DFT results

monoclinic ZrO2 (P21/c), C on O's site next to Sr on Zr's site, charge -1, spin 1/2, on the O site with 3 Zr at a mean 2.09 Å, about C1 symmetry, nucleus: O with 3 Zr at 2.04 to 2.16 Å, 2.73 Å from the atom with the most spin
functional: HSE06
¹⁷O A_iso: -8.80 MHz
¹⁷O dipolar hyperfine coupling T (A∥ = a_iso + 2T): -3.95 MHz
spin density integrated over the atom's Voronoi cell: 0.032 electrons
s-orbital spin population in the atom's PAW sphere: 0.001 electrons
N_p↑ − N_p↓ in the atom's PAW sphere: 0.018 electrons

monoclinic HfO₂, hafnium-site silver, charge +2, spin 1/2, about C1 symmetry, nucleus: O with 1 Ag at 2.02 Å and 2 Hf at 2.16 to 2.22 Å, 2.63 Å from the atom with the most spin
functional: PBEsol on HSE06 geometries
¹⁷O A_iso: -5.94 MHz
¹⁷O dipolar hyperfine coupling T (A∥ = a_iso + 2T): -9.25 MHz
nuclear quadrupole coupling constant of ¹⁷O: -10.1 MHz
spin density integrated over the atom's Voronoi cell: 0.060 electrons

monoclinic Ga₂O₃, gallium-site lithium next to gallium-site zinc, charge 0, spin 1/2, on the Ga site with 4 O at a mean 1.84 Å and the Ga site with 4 O at a mean 1.84 Å, about C1 symmetry, nucleus: O with 2 Ga at 1.85 to 1.96 Å and 1 Zn at 1.94 Å, 2.28 Å from the atom with the most spin
functional: DD-PBE0 on HSE06 geometries
¹⁷O A_iso: -81.8 MHz
¹⁷O dipolar hyperfine coupling T (A∥ = a_iso + 2T): -52.7 MHz
nuclear quadrupole coupling constant of ¹⁷O: 1.97 MHz
spin density integrated over the atom's Voronoi cell: 0.313 electrons

HfZrO₄ (Pc, no. 7), hafnium-site magnesium next to hafnium-site tantalum, polar orthorhombic phase, Hf and Zr in alternate (001) planes, charge 0, spin 1/2, about C1 symmetry, nucleus: O with 1 Mg at 2.10 Å, 1 Hf at 2.27 Å and 1 Zr at 2.28 Å, with the most spin
functional: DD-PBE0 on HSE06 geometries
¹⁷O A_iso: -44.4 MHz
¹⁷O dipolar hyperfine coupling T (A∥ = a_iso + 2T): -126 MHz
nuclear quadrupole coupling constant of ¹⁷O: -14.5 MHz
spin density integrated over the atom's Voronoi cell: 0.852 electrons

alpha-Al2O3 (R-3c), interstitial Ru, charge +3, spin 1/2, about C1 symmetry, nucleus: O with 4 Al at 1.88 to 2.17 Å and 1 Ru at 2.05 Å, 2.05 Å from the atom with the most spin
functional: r²SCAN on HSE06 geometries
remark: in a test radical the isotropic part was over 25% off the all-electron value
¹⁷O A_iso: -3.27 MHz
¹⁷O dipolar hyperfine coupling T (A∥ = a_iso + 2T): -4.97 MHz

hexagonal La₂O₃ (P3̄m1, no. 164), lanthanum-site cobalt, charge 0, spin 2, about Cs symmetry, nucleus: O with 1 Co at 1.83 Å and 3 La at 2.54 to 2.61 Å, 1.83 Å from the atom with the most spin, mean of 2 alike
functional: r²SCAN on HSE06 geometries
remark: in a test radical the isotropic part was over 25% off the all-electron value
¹⁷O A_iso: -16.1 MHz
¹⁷O dipolar hyperfine coupling T (A∥ = a_iso + 2T): -1.92 MHz

HfSiO₄ (I4₁/amd, no. 141), silicon-site aluminum next to hafnium-site titanium, charge +1, spin 1, about C1 symmetry, nucleus: O with 1 Al at 1.76 Å, 1 Ti at 1.95 Å and 1 Hf at 2.81 Å, 2.89 Å from the atom with the most spin
functional: DD-PBE0 on HSE06 geometries
¹⁷O A_iso: -31.8 MHz
¹⁷O dipolar hyperfine coupling T (A∥ = a_iso + 2T): -49.4 MHz
nuclear quadrupole coupling constant of ¹⁷O: -10.8 MHz
spin density integrated over the atom's Voronoi cell: 0.654 electrons

MgO (Fm-3m), N on O's site next to N on O's site, charge +3, spin 1/2, about C2v symmetry, nucleus: O with 6 Mg at 1.91 to 2.18 Å, 3.03 Å from the atom with the most spin, mean of 2 alike
functional: PBEsol on HSE06 geometries
¹⁷O A_iso: -1.67 MHz
¹⁷O dipolar hyperfine coupling T (A∥ = a_iso + 2T): -1.25 MHz
nuclear quadrupole coupling constant of ¹⁷O: -0.61 MHz
spin density integrated over the atom's Voronoi cell: 0.007 electrons